DFT results

C12H12CoN4O4 [C2/c] / r2SCAN+rVV10 / mean atoms-in-molecules (AIM) basin volume for Co 9.5 Å3 / mean atoms-in-molecules (AIM) basin volume for C 9.4 Å3 / mean atoms-in-molecules (AIM) basin volume for O 15.0 Å3 / mean atoms-in-molecules (AIM) basin volume for N 14.7 Å3 / mean atoms-in-molecules (AIM) basin volume for H 5.3 Å3
Pd3In2Sb2 [P21/c] / DFT (r2SCAN) / number of electrons in occupied 5s states per Sb atom 1.7 / centre of gravity of the occupied Sb 5s states with respect to the Fermi energy -9.37 eV / number of electrons in occupied 5p states per Sb atom 3.2 / centre of gravity of the occupied Sb 5p states with respect to the Fermi energy -3.06 eV
KMgAlCl6 [P-31c] / r2SCAN+rVV10 / effective hole mass parallel to the ab plane 5.1 m_0 / hole effective mass along [001] 12 m_0
CaMgIr [Pnma] / DFT (r2SCAN) / imaginary dielectric function ε_2 (interband only) at 0.5 eV 45 / imaginary dielectric function ε_2 (interband only) at 0.75 eV 31 / imaginary dielectric function ε_2 (interband only) at 1 eV 25 / imaginary dielectric function ε_2 (interband only) at 1.25 eV 26 / imaginary dielectric function ε_2 (interband only) at 1.5 eV 24 / imaginary dielectric function ε_2 (interband only) at 2 eV 19
Rh4AsP [P4/mmm] / DFT (r2SCAN) / lightness in the CIE L*a*b* color space 76 / a* coordinate in CIELAB color space -3 / CIELAB b* 1 / CIE 1976 a,b chroma 3
MgSe (magnesium selenide) [Pm-3n] / r2SCAN+rVV10 shifted to the HSE06 gap / long-wavelength limit of the optical refractive index n_∞ 1.91 / electronic dielectric constant 3.65 / optical constant n at 589 nm 1.98 / constringence 19 / direct absorption onset at α = 1 μm⁻¹ 3.42 eV / calculated blueshift of the absorption onset from the bandgap 0.05 eV [measured: MgSe (rock salt, Fm-3m): refractive index = 2.44 (at 589 nm); MgSe (rock-salt, Fm-3m): electronic permittivity = 5.95]
La2Ir5Cu5 [Pmmm] / DFT (r2SCAN) / reflectivity (450 nm) 54 % / reflectivity (550 nm) 61 % / reflectivity (633 nm) 64 % / reflectivity (650 nm) 64 %
KW3Cl9 [P-31m] / r2SCAN+U / formation energy -1.08 eV atom⁻¹